First-principles data

HfNi3 (Pm-3m) | DFT (r2SCAN) | D_calc 11.67 g/cm3 | average distance from each atom to its closest neighbor 2.613 Å | lattice parameter a 3.695 Å | ⟨dNN⟩ (Ni site, 12-fold coordination) 2.613 Å
Ti3TeS5 (No. 8) | rVV10 | D_calc 3.755 g/cm3 | average distance from each atom to its closest neighbor 2.478 Å | lattice parameter a 5.941 Å | cell length b 10.30 Å | c-axis lattice parameter 6.482 Å | lattice angle β of the conventional cell 105.9 °
Fr2Ag5AuS4 (No. 12) | DFT (PBEsol) | D_calc 5.886 g/cm3 | average distance from each atom to its closest neighbor 2.568 Å | lattice parameter a 15.95 Å | cell length b 5.832 Å | c-axis lattice parameter 10.22 Å | lattice angle β of the conventional cell 128.9 °
GaIn3As3Sb (P3m1) | DFT (r2SCAN) | D_calc 5.502 g/cm3 | average distance from each atom to its closest neighbor 2.605 Å | lattice parameter a 4.311 Å | c-axis lattice parameter 14.26 Å | ⟨dNN⟩ (In site, 4-fold coordination) 2.686 Å
Na2PtS2 (No. 71) | DFT (r2SCAN) | D_calc 5.094 g/cm3 | average distance from each atom to its closest neighbor 2.604 Å | lattice parameter a 3.526 Å | cell length b 6.703 Å | c-axis lattice parameter 8.419 Å | ⟨dNN⟩ (Na site, 17-fold coordination) 3.390 Å
ScNiAs (No. 216), (001) in-plane biaxial strain of -1% | DFT (r2SCAN) | D_calc 6.159 g/cm3 | average distance from each atom to its closest neighbor 2.501 Å | minimum first-shell distance around As 2.501 Å | d_max from As to its first coordination shell 2.501 Å | strain along the (001) plane normal 0.748 %
NaAgPtCl6 (No. 149) | hybrid DFT (HSE06) | D_calc 3.790 g/cm3 | average distance from each atom to its closest neighbor 2.442 Å | lattice parameter a 6.703 Å | c-axis lattice parameter 6.065 Å | mean distance between the Cl site and its first-shell neighbors 2.323 Å
Na3Cu2AuC6 (C2/m) | hybrid DFT (HSE06) | D_calc 3.571 g/cm3 | average distance from each atom to its closest neighbor 1.777 Å | lattice parameter a 11.43 Å | cell length b 5.347 Å | c-axis lattice parameter 7.341 Å | lattice angle β of the conventional cell 105.3 °
BaLaMg2 (No. 123) | DFT (PBEsol) | D_calc 3.995 g/cm3 | average distance from each atom to its closest neighbor 3.527 Å | lattice parameter a 5.823 Å | c-axis lattice parameter 3.982 Å | ⟨dNN⟩ (La site, 8-fold coordination) 3.527 Å
CsCl-type RhIn (Pm-3m), -0.8% biaxial strain in the (110) plane | DFT (r2SCAN) | D_calc 11.08 g/cm3 | average distance from each atom to its closest neighbor 2.753 Å | minimum first-shell distance around Rh 2.753 Å | d_max from Rh to its first coordination shell 2.782 Å | strain along the (110) plane normal 0.807 %
Rb2LiInF6 (No. 225) | DFT (r2SCAN) | D_calc 4.588 g/cm3 | average distance from each atom to its closest neighbor 2.263 Å | lattice parameter a 8.381 Å | ⟨dNN⟩ (In site, 6-fold coordination) 2.085 Å
Mg4Te7O (No. 146) | DFT (r2SCAN) | D_calc 5.151 g/cm3 | average distance from each atom to its closest neighbor 2.507 Å | lattice parameter a 9.779 Å | c-axis lattice parameter 11.76 Å | mean O NN distance 2.071 Å | mean Te NN distance 2.697 Å